{"formula": "monoclinic HfO2(-111) with hydroxyl coverages of 2.3 OH/nm² (terminal) and 2.3 OH/nm² (bridging)", "case": "reaction O-H* + Hf(MeCp)2Me(OMe) → O-Hf(MeCp)2(OMe)* + CH4 (first ligand exchange), surface cell area 1.31 nm²", "xc": "r2SCAN+rVV10", "remark": "not checked against measurements; other bonds change too", "E_rxn (separated products vs. separated reactants) [eV]": -2.72, "product-complex energy relative to the separated reactants (products adsorbed, not yet desorbed) [eV]": -3.09, "ΔE_des of the gaseous product [eV]": 0.37}
{"formula": "bare W(110)", "case": "reaction BuNH2 → C4H10N* + H* (by N-H scission; BuNH2 = butylamine), 1.13 nm² cell, gas at 10 Pa", "xc": "transition-state theory on r2SCAN+rVV10", "remark": "this method missed its lab check on sticking probabilities; with estimated vibrations", "base-10 logarithm of the per-site net rate in s⁻¹ at 150 °C, assuming no competing reactions": 2.8, "base-10 logarithm of the per-site net rate in s⁻¹ at 250 °C, assuming no competing reactions": 4.2, "base-10 logarithm of the per-site net rate in s⁻¹ at 350 °C, assuming no competing reactions": 4.4, "base-10 logarithm of the per-site net rate in s⁻¹ at 450 °C, assuming no competing reactions": 4.3}
{"formula": "CF on clean RuAl(110)", "case": "1.00 intact molecules per nm²", "xc": "r2SCAN+rVV10", "remark": "at best metastable, as a reacted form is lower in r2SCAN+rVV10", "net Bader charge of the adsorbate [e]": -0.69, "adsorbate-induced work function change [eV]": 0.11, "absolute value of the Hirshfeld magnetic moment on the adsorbate [Bohr magnetons]": 0.00}
{"formula": "α-quartz SiO2", "sg": "P3221", "case": "interstitial Pt (Pt_{i}), M_tot = 0 μ_B at q = 0, M_tot = 1 μ_B at q = -1", "xc": "HSE06", "remark": "one charge is never the lowest (negative U); from an extrapolated curve; such values missed their lab check", "relaxation energy in charge state -1, from the equilibrium geometry of charge state 0 [eV]": 2.13}
{"formula": "neutral Pb atom interacting with a neutral Bi atom in vacuum", "case": "energies in the center-of-mass system, classical scattering by the repulsive branch of the lowest state identified", "xc": "scalar-relativistic MP2", "remark": "not checked against measurements", "σMT(E = 100 eV) [Å²]": 6.42, "σMT(E = 300 eV) [Å²]": 4.33}
{"formula": "tetragonal HfO2 in P42/nmc with Si on 12.5% of cation sites, dopants filling adjacent cation planes in sequence, normal to c of the polar phase", "case": "unstrained Hf28Si4O64 supercell", "xc": "r2SCAN", "remark": "the same calculation in r2SCAN+rVV10 missed its lab check; the tetragonal cell is distorted, and is tetragonal only on average", "average clamped static dielectric constant": 27.4, "minimum principal static dielectric constant (clamped, constant strain)": 17.5, "ε2^S (static, ε1^S ≤ ε2^S ≤ ε3^S, principal values)": 32.3, "highest principal static relative permittivity at constant strain": 32.4}
{"formula": "amorphous In-Ga-Zn oxide (In:Ga:Zn = 3:1:2)", "case": "O atom (bonded to 2 In and 2 Zn; 3.02 Å from the defect) at an O vacancy holding one H (charge +1; as H on metal; the missing O was bonded to 3 In and 1 Zn; nearest metals Zn at 1.7 Å, In at 2.2 Å, In at 2.5 Å, In at 2.6 Å and In at 3.4 Å)", "xc": "r2SCAN", "remark": "not checked against measurements; a learned potential made the glass; includes a lasting rearrangement of the glass; without the cell's charged background, about 0.2 eV higher per unit of positive charge; with the core hole its sign may differ", "initial-state O 1s core-level shift (CLS) from the mean O binding energy in the defect-free film [eV]": 0.26, "O 1s BE shift (initial state only, same atom, defective minus pristine) [eV]": 0.16}
{"formula": "an isolated pair of neutral He and Tc atoms", "case": "lowest electronic state found, head-on collision, by centre-of-mass energy", "xc": "scalar-relativistic MP2", "remark": "not checked against measurements", "r_min(E = 1 eV) [Å]": 1.927, "r_min(E = 3 eV) [Å]": 1.446, "r_min(E = 10 eV) [Å]": 1.119, "r_min(E = 30 eV) [Å]": 0.878, "r_min(E = 100 eV) [Å]": 0.631, "r_min(E = 300 eV) [Å]": 0.4421}